Within PBEsol ΔSCF on r²SCAN+rVV10 geometries, a C atom (in C9H17N2O3Ti; bonded to H and 2 C; C-C 1.34 to 1.49 Å) of the adsorbed product of the step O-Ti(C5H5)(NMe2)2* + O3 → O-Ti(NMe2)2(C5H5O3)* (earlier: TiCp(NMe2)3 binds at O-H and loses NMe2 as HNMe2) on (101) surface of α-cristobalite SiO2 with a single-silanol density of 4.9 nm⁻² (at a coverage of 0.61/nm²) (remark: its lab check passed, but had no case like this; the product may have lower forms) is found to have a core-level C 1s binding energy (from the vacuum level of the adsorbate-free surface, calibrated to one measured line) of 289.70 eV.
Within HSE06 ΔSCF on r²SCAN+rVV10 geometries, a C atom (bonded to H and 2 C; C-C 1.38 to 1.41 Å) of intact adsorbed Pt(MeCp)Me3 on clean (10-10) surface of GaN (at a coverage of 1.01/nm²) (remark: its lab check passed, but had no case like this; partly dissociated, with a bond stretched by over 18%; at best metastable, as a reacted form is lower) is found to have a core-level C 1s binding energy (from the vacuum level of the adsorbate-free surface, calibrated to one measured line) of 289.05 eV.
Within r²SCAN ΔSCF on r²SCAN+rVV10 geometries, a C atom (bonded to O and Co; C-O 1.14 Å, C-Co 1.73 Å) of intact adsorbed CoCp(CO)2 on fluorinated monoclinic HfO2(-111), with 18.3 F per nm² (coverage 0.76 per nm²) (remark: its lab check passed, but had no case like this; the surface is metastable, as it has a lower form; a bond of the surface opens) is found to have a core-level C 1s binding energy (from the vacuum level of the adsorbate-free surface, calibrated to one measured line) of 293.22 eV.
A C atom (bonded to 3 H and C) of intact adsorbed BuOH on bare Co(0001) surface (at a coverage of 1.19/nm²) was studied in RPBE ΔSCF on r²SCAN+rVV10 geometries (remark: its lab check passed, but had no case like this; the hole is probably overscreened in this small cell), where its core-level C 1s binding energy (from the Fermi level, calibrated to one measured line) equals 284.83 eV.
A C atom (bonded to 2 H, N and C; one of 2 alike) of intact adsorbed HNEt2 on pristine α-Al2O3(0001) (at a coverage of 0.73/nm²) was studied in r²SCAN ΔSCF on r²SCAN+rVV10 geometries, where its core-level C 1s binding energy (from the vacuum level of the adsorbate-free surface, calibrated to one measured line) equals 291.54 eV.
A C atom (bonded to 3 H and O; one of 4 alike) of intact adsorbed Ge(OMe)4 on bare Cu(111) surface (at a coverage of 1.14/nm²) was studied in r²SCAN ΔSCF on r²SCAN+rVV10 geometries (remark: its lab check passed, but had no case like this; at best metastable, as a reacted form is lower; the hole is probably overscreened in this small cell; a charge-transfer final state, so the main line may lie higher), where its core-level C 1s binding energy (from the Fermi level, calibrated to one measured line) equals 286.11 eV.
Within PBEsol ΔSCF on r²SCAN+rVV10 geometries, a C atom (bonded to 3 H and C; one of 2 alike) of intact adsorbed HNEt2 on Ir(111), with a quarter layer of O in fcc hollows (2×2) (coverage 0.98 per nm²) (remark: its lab check passed, but had no case like this) is found to have a core-level C 1s binding energy (from the Fermi level, calibrated to one measured line) of 284.36 eV.
A C atom (in C6H18N3Zr; bonded to 3 H and N; one of 2 alike) of the adsorbed product of the step N-Zr(NEtMe)3* + NH3 → N-Zr(NH2)(NEtMe)2* + HNEtMe (earlier: Zr(NEtMe)4 binds at N-H and loses NEtMe as HNEtMe) on β-Si3N4(0001) with 6.0 NH2 and 6.0 NH per nm² (coverage 0.67 per nm²) was studied in PBEsol ΔSCF on r²SCAN+rVV10 geometries (remark: its lab check passed, but had no case like this; the product may have lower forms), where its core-level C 1s binding energy (from the vacuum level of the adsorbate-free surface, calibrated to one measured line) equals 289.24 eV.